Computed values

Formula  System  Method  Remark  Initial-state zinc 1s core-electron binding energy minus its mean value in the film without defects [eV]  Zn 1s BE shift (initial state only, same atom, defective minus pristine) [eV]
amorphous indium zinc oxide with an atomic In:Zn ratio of 1:3  Zn atom (with a share of the trapped electrons; neighbours O at 1.94, 2.03 and 2.13 Å; nearest metal Zn at 2.40 Å; 3.83 Å from the defect) at an O vacancy holding one H (charge -1; as H on metal; the missing O was bonded to 2 In and 2 Zn; nearest metals Zn at 1.8 Å, In at 2.0 Å, In at 2.3 Å, Zn at 2.4 Å and Zn at 3.3 Å)  r2SCAN  not checked against measurements; a learned potential made the glass; it may ionize in a larger cell; metals trap two of the electrons, and in HSE06 such forms are almost never as stable as charge +1; without the cell's charged background, about 0.2 eV higher per unit of positive charge; with the core hole its sign may differ  0.34  0.31